Simulation summary

crystal; space group; case; functional; result
monoclinic Y6Se5(10-1); C2/m, no. 12; Y6Se5-terminated, with Y6Se5 beneath; r2SCAN+rVV10; vertical relaxation of surface selenium (negative towards the centre of the slab) 0.28 Å
α-magnesium pyrovanadate(001); -; terminated by O (out of MgVO), with a half-occupied layer of O, MgV (out of MgVO) and O beneath; r2SCAN; vertical relaxation of surface oxygen (negative towards the centre of the slab) 0.08 Å
Ba3Sc2O6; I4/mmm; (103) surface, ending in Ba over 2 O; r2SCAN; vertical relaxation of surface barium (negative towards the centre of the slab) -0.34 Å
monoclinic Lu2WO6(013); P2/c, no. 13; terminated by a half-occupied layer of O, with O beneath; r2SCAN; vertical relaxation of surface oxygen (negative towards the centre of the slab) 0.21 Å
CaCuSn3; Cmmm; (010) surface, ending in 2 Sn over Cu; r2SCAN; vertical relaxation of surface tin (negative towards the centre of the slab) 0.24 Å
rhombohedral Ag7ZnF12(23-52); R-3, no. 148; terminated by F (out of Ag3ZnF4), with F, F, Ag2F2, Ag3ZnF3 (out of Ag3ZnF4) and Ag2F2 beneath; r2SCAN; vertical relaxation of surface fluorine (negative towards the centre of the slab) -1.55 Å
Ba2GaGeN; P21/m; (100) surface, ending in BaN over Ba; r2SCAN+rVV10; "vertical relaxation of surface barium (negative towards the centre of the slab) -0.04 Å; vertical relaxation of surface nitrogen (negative towards the centre of the slab) -0.08 Å"
orthorhombic SrSn4Te5(103); Immm, no. 71; SnTe-terminated, with SnTe and SrTe beneath; r2SCAN+rVV10; "vertical relaxation of surface tin (negative towards the centre of the slab) -0.25 Å; vertical relaxation of surface tellurium (negative towards the centre of the slab) -0.07 Å"